With r2SCAN meta-GGA, we obtain for ZnRhHfSc (F-43m, No. 216) a length of lattice vector a of 6.546 Å.